Computed values

- La2I3Br3 in P-6: HSE06 calculated band gap 3.70 eV
- Al4ScBN6 in P3m1: HSE06 calculated band gap 3.61 eV
- hafnium zirconium oxide HfZrO4 in I4_1/a: HSEsol calculated band gap 5.88 eV
- tungsten molybdenum selenide W3MoSe8 in Pmm2: HSEsol calculated band gap 1.27 eV
- Sn2SSe3, sheet: HSE06@PBE calculated band gap 1.42 eV
- Au3TaSe2Te2 in Cmm2: PBE+SOC calculated band gap 0.68 eV
- indium gallium sulfide InGa5S6 in Cm, constrained to the InGa5Se6 lattice: HSE06@PBE calculated band gap 1.60 eV
- BiNaF2Br2 in P4mm, (001) plane strained biaxially by +2%, remaining dimensions unchanged: PBE+D4 calculated band gap 1.65 eV
- Ge2Si3C5 in P3m1: HSE06@PBE calculated band gap 2.73 eV
- indium sodium oxide InNaO in P4/mmm, (001) biaxial strain, ε = -0.75%: revTPSS calculated band gap 0.00 eV
- Sc4HfZrSi2O14 in Cm: PBE calculated band gap 4.42 eV
- marcasite-type FeSe2 in Pnnm: LDA calculated band gap 0.33 eV; vs experiment: band gap = 0.9 eV